formula & theory & remark & adsorption energy vs. the gas-phase atom in the incorporated or restructured geometry [eV] \\
\hline
isolated Ti adatom at the A step of stepped Cu(111) (square microfacet) & r2SCAN+rVV10 & this method missed its lab check on metal adatoms; one such structure, met by chance & -4.264 \\
a single Ti adatom on bare NiSi(010), in the setting Pnma, whose b is the shortest axis & r2SCAN+rVV10 & this method missed its lab check on metal adatoms; the thin slab distorts; the surface is metastable, as it has a lower form; one such structure, met by chance & -5.642 \\
isolated Cr adatom on H-terminated Si(100)-(2×1) (one H per dimer atom) & r2SCAN+rVV10 & this method missed its lab check on metal adatoms; one such structure, met by chance & -1.607 \\
a single W adatom on Al(111) with Cu in a quarter of its top layer & r2SCAN+rVV10 & this method missed its lab check on metal adatoms; the added element's arrangement is assumed; one such structure, met by chance & -7.392 \\
single Ir atom adsorbed at the B step edge (triangular microfacet) of Hf(0001) & PBEsol & the same calculation in r2SCAN+rVV10 missed its lab check on metal adatoms; one such structure, met by chance & -10.104 \\